Simulation summary

1. alpha-Al2O3 (space group R-3c), N on O's site, charge 0, spin 1/2, about C2 symmetry, nucleus: Al with 6 O at 1.85 to 2.02 Å, 4.69 Å from the atom with the most spin, mean of 2 alike: HSE06 (remark: the isotropic part lacks core polarization) principal ²⁷Al hyperfine value (smallest in size) 2.11 MHz, principal ²⁷Al hyperfine value (middle in size) 2.14 MHz, principal ²⁷Al hyperfine value (largest in size) 4.33 MHz
2. wurtzite AlN (space group P63mc), vacancy of Al next to a vacancy of N, charge -1, spin 1/2, about Cs symmetry, nucleus: Al with 4 N at 1.88 to 1.90 Å, 3.02 Å from the atom with the most spin, mean of 2 alike: HSE06 (remark: the isotropic part lacks core polarization) principal ²⁷Al hyperfine value (smallest in size) 5.45 MHz, principal ²⁷Al hyperfine value (middle in size) 5.55 MHz, principal ²⁷Al hyperfine value (largest in size) 6.90 MHz